Calculated properties

With DFT-HSE06, we obtain for Ir on Al's site in wurtzite AlN (P63mc) (charge -2, spin 1, about C3v symmetry, nucleus: Ir with 4 N at 2.03 to 2.25 Å, part of the defect and with the most spin) a net spin on the atom (in its Voronoi cell) of 1.333 electrons, a net s spin on the atom (in its PAW sphere) of 0.090 electrons, a net p spin on the atom (in its PAW sphere) of 0.025 electrons, a net d spin on the atom (in its PAW sphere) of 1.139 electrons and a net f spin on the atom (in its PAW sphere) of 0.001 electrons.

Calculations on the La_Hf–Zr_Hf complex in monoclinic HfO2 (charge 0, spin 1/2, about C1 symmetry, nucleus: Hf with 7 O at 2.02 to 2.46 Å, 2.04 Å from the atom with the most spin) with PBEsol on HSE06 geometries yield a net spin on the atom (in its Voronoi cell) of -0.009 electrons.

With PBEsol on HSE06 geometries, we obtain for Ti_i in diamond-cubic Ge (at the measured lattice, charge +2, spin 1, about C3v symmetry, nucleus: Ge with 4 Ge at 2.44 to 2.45 Å, 6.18 Å from the atom with the most spin, mean of 3 alike) a net spin on the atom (in its Voronoi cell) of 0.002 electrons.

Calculations on the Mn_Ga–Sc_Ga complex in wurtzite GaN (charge -1, spin 5/2, about Cs symmetry, nucleus: Sc with 4 N at 2.02 to 2.07 Å, part of the defect, 3.2 Å from the atom with the most spin) with DD-PBE0 on HSE06 geometries yield a net spin on the atom (in its Voronoi cell) of 0.024 electrons.

Calculations on Os_Ti in rutile TiO2 (charge +2, spin 1, about C2h symmetry, nucleus: Ti with 6 O at 1.84 to 2.09 Å, 3.05 Å from the atom with the most spin, mean of 2 alike) with DD-PBE0 on HSE06 geometries yield a net spin on the atom (in its Voronoi cell) of 0.010 electrons.

With r2SCAN on HSE06 geometries, we obtain for the O_P–H_i complex in cubic GaP (charge +1, spin 1/2, about Cs symmetry, nucleus: Ga with 1 H at 2.19 Å and 3 P at 2.33 to 2.34 Å, with the most spin) (remark: this charge is never the stable one) a net spin on the atom (in its Voronoi cell) of 0.275 electrons.

Calculations on Cr on Ga's site in zinc-blende GaAs (F-43m) (charge 0, spin 3/2, about C3v symmetry, nucleus: As with 4 Ga at 2.45 Å, 6.25 Å from the atom with the most spin, mean of 3 alike) with r2SCAN on HSE06 geometries yield a net spin on the atom (in its Voronoi cell) of 0.001 electrons.

Calculations on S_O in beta-Ga2O3 (C2/m) (charge +3, spin 1/2, on the O site with 3 Ga at a mean 1.91 Å, about C1 symmetry, nucleus: Ga with 5 O at 1.89 to 2.03 Å and 1 S at 2.51 Å, 2.51 Å from the atom with the most spin) with DFT-HSE06 (remark: this charge is never the stable one) yield a net spin on the atom (in its Voronoi cell) of 0.011 electrons, a net s spin on the atom (in its PAW sphere) of -0.002 electrons, a net p spin on the atom (in its PAW sphere) of 0.001 electrons and a net d spin on the atom (in its PAW sphere) of 0.006 electrons.

With PBEsol on HSE06 geometries, we obtain for Y on La's site next to a vacancy of O in hexagonal La2O3 (P-3m1) (charge +1, spin 1/2, on the O site with 6 La at a mean 2.73 Å, about Cs symmetry, nucleus: La with 6 O at 2.31 to 2.76 Å, 3.89 Å from the atom with the most spin, mean of 2 alike) a net spin on the atom (in its Voronoi cell) of 0.118 electrons.

Calculations on Y on Zr's site next to Y on Zr's site in ZrSiO4 (I41/amd) (charge -1, spin 1/2, about Cs symmetry, nucleus: Y with 8 O at 2.22 to 2.47 Å, part of the defect, 2.47 Å from the atom with the most spin) with DD-PBE0 on HSE06 geometries yield a net spin on the atom (in its Voronoi cell) of -0.005 electrons.

Calculations on C on Si's site next to P on Si's site in 4H-SiC (P63mc) (4H polytype, charge 0, spin 1/2, on the quasi-cubic site of Si and the quasi-cubic site of Si, about C1 symmetry, nucleus: Si with 4 C at 1.88 to 1.93 Å, 3.03 Å from the atom with the most spin) with DD-PBE0 on HSE06 geometries (remark: this charge is never the stable one) yield a net spin on the atom (in its Voronoi cell) of 0.016 electrons.

With r2SCAN on HSE06 geometries, we obtain for the Zn_Si–Ni_i complex in diamond cubic Si (charge -1, spin 1/2, about Cs symmetry, nucleus: Si with 4 Si at 2.33 to 2.36 Å, 4.52 Å from the atom with the most spin, mean of 2 alike) a net spin on the atom (in its Voronoi cell) of 0.025 electrons.

Calculations on the F_O–Hf_Al complex in alpha-Al2O3 (R-3c) (charge +1, spin 1/2, about C1 symmetry, nucleus: Al with 5 O at 1.77 to 2.03 Å, 2.8 Å from the atom with the most spin) with DD-PBE0 on HSE06 geometries yield a net spin on the atom (in its Voronoi cell) of 0.120 electrons.

Calculations on Ni_Ge in rutile GeO2 (charge -2, spin 1, about D2h symmetry, nucleus: Ni with 6 O at 1.99 to 2.01 Å, part of the defect and with the most spin) with DD-PBE0 on HSE06 geometries yield a net spin on the atom (in its Voronoi cell) of 1.735 electrons.

Calculations on Li_C in C (Fd-3m) (charge -2, spin 1/2, about C3v symmetry, nucleus: C with 4 C at 1.53 to 1.55 Å, 2.4 Å from the atom with the most spin, mean of 3 alike) with r2SCAN on HSE06 geometries yield a net spin on the atom (in its Voronoi cell) of 0.031 electrons.

Calculations on Mg on Si's site next to interstitial Li in α-quartz SiO2 (P3221) (charge 0, spin 1/2, about C1 symmetry, nucleus: Si with 4 O at 1.59 to 1.67 Å, 1.67 Å from the atom with the most spin) with PBEsol on HSE06 geometries yield a net spin on the atom (in its Voronoi cell) of -0.007 electrons.

Calculations on In on P's site in zinc-blende InP (F-43m) (charge -1, spin 1/2, about Cs symmetry, nucleus: In with 3 P at 2.58 Å and 1 In at 2.63 Å, 2.63 Å from the atom with the most spin) with r2SCAN on HSE06 geometries yield a net spin on the atom (in its Voronoi cell) of 0.003 electrons.

With r2SCAN on HSE06 geometries, we obtain for Se_N in β-Si3N4 (P63/m) (charge -2, spin 1/2, on the N site with 3 Si at a mean 1.74 Å, about C1 symmetry, nucleus: Se with 3 Si at 2.33 to 2.75 Å, part of the defect, 2.33 Å from the atom with the most spin) (remark: this charge is never the stable one) a net spin on the atom (in its Voronoi cell) of 0.134 electrons.

Calculations on Y on Sn's site in rutile SnO2 (P42/mnm) (charge 0, spin 1/2, about Cs symmetry, nucleus: Sn with 6 O at 2.03 to 2.08 Å, 4.96 Å from the atom with the most spin, mean of 2 alike) with DD-PBE0 on HSE06 geometries yield a net spin on the atom (in its Voronoi cell) of 0.000 electrons.

With DD-PBE0 on HSE06 geometries, we obtain for Ta on Hf's site next to Y on Zr's site in HfZrO4 (Pc) (polar orthorhombic phase, Hf and Zr in alternate (001) planes, charge -1, spin 1/2, about C1 symmetry, nucleus: Hf with 7 O at 2.05 to 2.28 Å, 3.79 Å from the atom with the most spin) a net spin on the atom (in its Voronoi cell) of 0.004 electrons.

With PBEsol on HSE06 geometries, we obtain for Rh_Mg in rock-salt MgO (charge -1, spin 1, about Oh symmetry, nucleus: Rh with 6 O at 2.28 Å, part of the defect and with the most spin) a net spin on the atom (in its Voronoi cell) of 1.540 electrons.